Simulation summary

crystal & space group & case & observed & method & remark & computed electronic band gap [eV] \\
\hline
Pt5PdCu4 & P4/mmm & (1 1 0) slab, 7.7 Å film & - & DFT-HSE06 & - & 0.00 \\
Li2HfCl6 & R-3 & atomically thin sheet, 2 layers & - & rVV10 & - & 4.14 \\
Na2LiPSe4 & I-4 & (1 0 0) slab, 7.1 Å film & - & DFT-HSE06 & - & 2.95 \\
Cu2SiTe3 & Cc & (010) surface, 12.5 Å film & - & HISS & - & 0.59 \\
InGa5Te4S2 & Cm & atomically thin sheet, 1 layer & - & HISS & - & 2.56 \\
VFeGa & I4mm & (1 1 0) slab, 6.0 Å film & - & DFT-PBEsol & - & 0.00 \\
AgAu3Sn & C2/c & - & - & OFR2 & - & 0.00 \\
BaPtGa & P4/nmm & (1 0 0) slab, 4.6 Å film & - & DFT-HSE06 & - & 0.00 \\
HfPd8Al2 & Immm & - & - & HSEsol & - & 0.00 \\
AgAuPdSn & F-43m & (110) surface, 9.2 Å film & - & HISS & - & 0.00 \\
Sr2AsCl & R-3m & - & - & DFT-HSE06 & - & 2.05 \\
CaZnCl4 & I4_1/a & - & - & PBEsol+D3(BJ) & - & 4.58 \\
Ba2Sr8Mg & C2/m & (1 0 0) slab, 8.3 Å film & - & DFT-r2SCAN & - & 0.00 \\
Ag6TeO6 & R-3 & - & - & DFT-HSE06 & - & 1.19 \\
Y4N3 & I4/mmm & (1 0 0) slab, 7.3 Å film & - & HSEsol & - & 0.00 \\
LaCuGe2 & Cmcm & (0 0 1) slab, 8.4 Å film & - & DFT-HSE06 & - & 0.00 \\
Rh3Cu & R-3m & (10-10) slab, 7.7 Å film & - & DFT-r2SCAN & - & 0.00 \\
Hg4SrZn3O8 & R-3m & - & - & DFT-PBEsol & - & 0.84 \\
HfZrV2Se8 & C2/m & atomically thin sheet, 2 layers & - & DFT-r2SCAN & - & 0.00 \\
SnSe & I4/mmm & (110) surface, 6.0 Å film & bulk SnSe (orthorhombic distorted rocksalt): band gap = 0.9 eV & DFT-HSE06 & - & 0.70 \\
AuCuIn & - & (001)-oriented slab, about 14 Å thick (on the ordered crystal's own axes) & - & DFT-PBEsol & - & 0.00 \\
La2Rh3Zn & P6_3/mmc & (10-10) slab, 4.8 Å film & - & DFT-PBEsol & - & 0.00 \\
VGaO3 & Cmcm & (0 1 0) slab, 18.1 Å film & - & DFT-HSE06 & not the ground state; doubtful: the cells may be in different spin or electronic states, so their differences needn't come from the stated change & 2.88 \\
MgBiO3 & R-3 & - & - & r2SCAN+D3(BJ)-ATM & - & 1.22 \\
Hf3CoGe2 & Pnma & - & - & DFT-HSE06 & - & 0.00 \\
CaCoTeO5 & C2/c & (1 1 0) slab, 10.1 Å film & - & DFT-r2SCAN & - & 0.96 \\
Nb2PdSi2 & P4/mbm & (1 0 0) slab, 9.6 Å film & - & DFT-HSE06 & - & 0.00 \\
Na4MgZnCl4Br4 & Immm & - & - & rMS-RPBEl & - & 4.00 \\
WPd4Au & Pmmm & (1 1 0) slab, 4.5 Å film & - & r2SCAN+D3(BJ)-ATM+SOC & - & 0.00 \\
ScHfP2 & R-3m & (10-10) slab, 6.4 Å film & - & DFT-HSE06 & - & 0.00 \\
CoAsTe & P213 & (001) surface, 8.9 Å film & - & DFT-HSE06 & - & 0.92 \\
TiPdP & - & (001)-oriented slab, about 11 Å thick (on the ordered crystal's own axes) & - & SOGGA & - & 0.00 \\